DFT results

Q: What does HSE06 give for Ti2N2O (space group #36)?
A: The me* is 0.85 m_0.

Task: estimate the HSE06 result for the (010) face of yttrium copper oxide (YCuO3) (space group #57) (12.1 Å film).
Answer: conduction band minimum below the vacuum level 4.40 eV

Q: What does r²SCAN+SOC give for a substitutional vanadium impurity at the Ti site (14-fold site) in Ti-Nb-Mn compound Ti3NbMn4 (space group #47) (1 in 12)?
A: The substitutional energy is -0.11 eV.

Q: What does HSE06 give for the La-Ti-Rh compound LaTi2Rh2 (space group #139)?
A: The D(E) averaged from about 0.4 eV below to about 0.4 eV above EF is 0.733 states/eV per atom.

Q: What does HSE06 give for the (100) face of zirconium titanium ruthenium nitride (Zr2TiRuN4) (space group #11) (10.2 Å film)?
A: The calculated VBM–CBM gap is 0.00 eV.

Task: estimate the PBEsol result for Sc6FeSe2 (space group P-62m).
Answer: minimum optical phonon frequency ω_min at the Γ point (imaginary modes negative) 75.58 1/cm

Task: estimate the r²SCAN result for the Ba-Sr-Ca compound Ba2Sr6Ca (space group #12).
Answer: unit cell dimension a 13.45 Å, lattice parameter b 6.173 Å, lattice parameter c 12.89 Å, density 2.720 g/cm3, average nearest-neighbor distance 4.191 Å and β (conventional cell) 106.5 °

Task: estimate the TASK result for the Sr-Au-Zn-Sn compound SrAuZn2Sn (space group #107).
Answer: D(E) averaged from about 0.4 eV below to about 0.4 eV above EF 0.306 states/eV per atom